α-In2Se3-type single layer of AlInS2Se whose five atomic planes run S, Al, Se, In, S from the bottom up, the polar form is the one with its fourfold metal below, uniform polarization reversal at fixed lattice, starting with the fourfold metal below and sixfold above, s is the path length over all atoms; r2SCAN+rVV10 (remark: not checked against measurements); relative energy ΔE at path coordinate s = 0.36 Å 9.5 meV per 5-atom cell; relative energy ΔE at path coordinate s = 0.72 Å 32.1 meV per 5-atom cell; relative energy ΔE at path coordinate s = 1.09 Å 59.3 meV per 5-atom cell; relative energy ΔE at path coordinate s = 1.45 Å 81.9 meV per 5-atom cell; relative energy ΔE at path coordinate s = 1.81 Å 92.9 meV per 5-atom cell; relative energy ΔE at path coordinate s = 2.19 Å 94.3 meV per 5-atom cell